Simulation summary

an isolated pair of neutral H and Y atoms, lowest electronic state found, head-on collision, by centre-of-mass energy
functional: scalar-relativistic PBE0
remark: not checked against measurements
distance of closest approach (at 1 eV): 1.275 Å
distance of closest approach (at 3 eV): 1.177 Å
distance of closest approach (at 10 eV): 0.982 Å
distance of closest approach (at 30 eV): 0.755 Å
distance of closest approach (at 100 eV): 0.518 Å
distance of closest approach (at 300 eV): 0.3257 Å

isolated neutral H–Ga diatomic system, lowest state found, impact parameter b = 0, vs. E_cm
functional: scalar-relativistic Hartree-Fock
remark: not checked against measurements
distance of closest approach (at 1000 eV): 0.1628 Å
distance of closest approach (at 3000 eV): 0.0828 Å